Simulation summary

compound & symmetry & case & method & remark & E$_{surf}$ [J m⁻²] \\
\hline
orthorhombic TiW$_2$ & Fmmm, no. 69 & (100)-oriented surface, 7.9-Å-thick slab & r2SCAN+rVV10 & doubtful: it includes the strain energy of another functional's geometry & 3.51 \\
orthorhombic Cu$_2$NiSn & Cmcm, no. 63 & (001)-oriented surface, 8.6-Å-thick slab & PBE & - & 0.99 \\
orthorhombic NaLiO$_8$Cl$_2$ & Amm2, no. 38 & (010)-oriented surface, 10.2-Å-thick slab & PET-OMat-S (machine-learned potential) & - & 0.10 \\
HfZrZn & I4mm & (110) surface, 4.5 Å film & PBEsol & - & 1.85 \\
monoclinic In$_2$AlPAs$_2$ & Cm, no. 8 & (010)-oriented surface, 4.1-Å-thick slab & RPBE & doubtful: it includes the strain energy of another functional's geometry & 0.36 \\
orthorhombic ZnBi & Pbca, no. 61 & (010)-oriented surface, 7.9-Å-thick slab & revPBE+D3(BJ) & doubtful: it includes the strain energy of another functional's geometry & 0.42 \\
rhombohedral CuCrSe$_2$ & R3m, no. 160 & (11$\bar{2}$0)-oriented surface, 7.4-Å-thick slab & PET-OMat-S (machine-learned potential) & - & 0.45 \\
alpha-quartz-type BeF$_2$ & - & (0001)-oriented surface, 10.6-Å-thick slab & r2SCAN & - & 0.95 \\
orthorhombic Ir$_5$CoAl$_6$ & Cmmm, no. 65 & (010)-oriented surface, 12.7-Å-thick slab & LDA & doubtful: it includes the strain energy of another functional's geometry & 2.39 \\
Ba-122 (BaFe$_2$As$_2$) & - & (101)-oriented surface, 7.5-Å-thick slab & PBE & doubtful: it includes the strain energy of another functional's geometry & 1.10 \\
LaRh2B2C & I4/mmm & (100) surface, 5.8 Å film & PBEsol & - & 2.07 \\
trigonal Ge$_4$Si$_3$C & P3m1, no. 156 & (11$\bar{2}$0)-oriented surface, 3.8-Å-thick slab & PBE & - & 0.62 \\
rhombohedral CoAuSi$_4$ & R$\bar{3}$m, no. 166 & (11$\bar{2}$0)-oriented surface, 5.9-Å-thick slab & LDA & doubtful: it includes the strain energy of another functional's geometry & 1.36 \\
trigonal LiAg$_2$ & P$\bar{3}$m1, no. 164 & (0001)-oriented surface, 13.7-Å-thick slab & PBEsol & - & 0.96 \\
RbAlO2 & Pna21 & (010) surface, 11.9 Å film & PBE & - & 1.04 \\
monoclinic Li$_2$ScAg$_2$ & C2/m, no. 12 & (110)-oriented surface, 10.4-Å-thick slab & PET-OMAD-S (machine-learned potential) & - & 1.03 \\